In at the Σ13 symmetric tilt grain boundary of hcp Ru with boundary plane (31$\bar{4}$0) and tilt axis [0001], Γ = 1/0.83 atoms/nm²
functional: r2SCAN meta-GGA
remark: this method missed its lab check
lowest segregation energy, referenced to a substitutional site in bulk Ru (negative values favour segregation): -1.40 eV